Calculated properties

extra O atom at an interstitial site near the amorphous HfO2/amorphous SiO2 interface, within amorphous HfO2, 3.4 Å off interface 2, attached to 2 O in charge state q = +2, to 4 Hf in charge state q = -2 | hybrid DFT (HSE06) (remark: one site in one model; a metastable level; this method missed its lab check) | transition level above valence band of amorphous HfO2 (0/-1): 2.67 eV | transition level below conduction band of amorphous HfO2 (0/-1): 2.88 eV | transition level above valence band of amorphous SiO2 (0/-1): 3.20 eV | transition level below conduction band of amorphous SiO2 (0/-1): 4.28 eV
an O vacancy with added 2 H near the interface of amorphous HfO2 on amorphous Al2O3, 0.1 Å into the amorphous Al2O3 from interface 1 | DFT (r2SCAN) (remark: one site in one model; the passivant doesn't stay bonded at the defect; includes a wider rearrangement of the stack; the same calculation in HSE06 missed its lab check) | transition level above valence band of amorphous HfO2 (+4/+2): 2.33 eV